According to LAK on r2SCAN geometries, a Ga atom (bonded to 4 O; 3.79 Å from the defect) at an O vacancy (charge +2; the missing O was bonded to 3 Ga; nearest metals Ga at 1.8 Å, Ga at 2.0 Å, Ga at 2.3 Å, Ga at 2.5 Å and Ga at 3.2 Å) in amorphous In-Ga-O with In:Ga = 1:5 (remark: such values missed their lab check; a learned potential made the glass; includes a lasting rearrangement of the glass) has a ⁷¹Ga quadrupolar coupling constant C_Q of 14.8 MHz.

At the LAK on r2SCAN geometries level, a Ga atom (neighbours O at 1.79, 1.83, 1.89 and 1.99 Å; nearest metal Zn at 2.76 Å; 2.69 Å from the defect) at an O vacancy (charge +2; the missing O was bonded to 2 Ga and 1 Zn; nearest metals Ga at 1.8 Å, Zn at 2.5 Å, Ga at 2.6 Å, Ga at 2.7 Å and Ga at 3.4 Å) in amorphous Ga-Zn oxide (Ga:Zn = 1:1) (remark: such values missed their lab check; a learned potential made the glass; includes a lasting rearrangement of the glass) shows a ⁷¹Ga quadrupolar coupling constant C_Q of -17.2 MHz and an asymmetry parameter of the nuclear quadrupole interaction of 0.45.

According to LAK on r2SCAN geometries, a Ga atom (bonded to 4 O at 1.80 to 1.88 Å) (the lower in coupling of 2 such) in amorphous Ga-Zn-O with Ga:Zn = 5:1 (quenched, defect-free, sample ID 7) (remark: such values missed their lab check; a learned potential made the glass) has a ⁷¹Ga quadrupolar coupling constant C_Q of -16.7 MHz.

According to r2SCAN, a Ga atom (bonded to 4 O; 3.06 Å from the defect) at interstitial H (charge -1; as a hydroxyl; nearest metals Zn at 2.3 Å, Ga at 2.4 Å, Zn at 2.9 Å, Ga at 2.9 Å and Ga at 3.1 Å) in amorphous Ga-Zn-O with Ga:Zn = 2:1 (remark: such values missed their lab check; a learned potential made the glass; metals trap two of the electrons; includes a lasting rearrangement of the glass) has a ⁷¹Ga quadrupolar coupling constant C_Q of 19.7 MHz and an asymmetry parameter of the nuclear quadrupole interaction of 0.47.

According to LAK on r2SCAN geometries, a Ga atom (bonded to 6 O; 3.67 Å from the defect) at interstitial H (charge -1; as a hydroxyl; nearest metals Ga at 2.4 Å, In at 2.7 Å, Ga at 3.0 Å, Ga at 3.3 Å and Ga at 3.4 Å) in a-InGaZnO (In:Ga:Zn = 1:4:1) (remark: such values missed their lab check; a learned potential made the glass; metals trap two of the electrons, and in HSE06 such forms are almost never as stable as charge +1; includes a lasting rearrangement of the glass) has a ⁷¹Ga quadrupolar coupling constant C_Q of 17.9 MHz.

According to LAK on r2SCAN geometries, a Ga atom (bonded to 4 O at 1.83 to 1.88 Å) (the lower in coupling of 2 such) in amorphous In-Ga oxide (In:Ga = 1:2) (defect-free, quenched sample 5) (remark: such values missed their lab check; a learned potential made the glass) has a ⁷¹Ga quadrupolar coupling constant C_Q of -16.1 MHz.

According to r2SCAN, a Ga atom (bonded to 4 O; 3.37 Å from the defect) at an O vacancy holding two H (charge +2; as one H on metal and a hydroxyl; the missing O was bonded to 3 Ga; nearest metals Ga at 1.7 Å, Ga at 2.1 Å, Ga at 2.9 Å, Ga at 3.3 Å and Ga at 3.4 Å) in amorphous Ga2O3 (remark: such values missed their lab check; a learned potential made the glass) has a ⁷¹Ga quadrupolar coupling constant C_Q of 21.2 MHz and an asymmetry parameter of the nuclear quadrupole interaction of 0.25.

According to r2SCAN, a Ga atom (bonded to 4 O; 3.48 Å from the defect) at interstitial H (charge -1; as H on metal; nearest metals Ga at 1.6 Å, In at 2.1 Å, Zn at 2.9 Å, Zn at 3.4 Å and Zn at 3.4 Å) in a-InGaZnO (In:Ga:Zn = 1:2:1) (remark: such values missed their lab check; a learned potential made the glass; usually not the lowest form at this charge; includes a lasting rearrangement of the glass; the sign means little, as η is near 1) has a ⁷¹Ga quadrupolar coupling constant C_Q of 17.9 MHz and an asymmetry parameter of the nuclear quadrupole interaction of 0.92.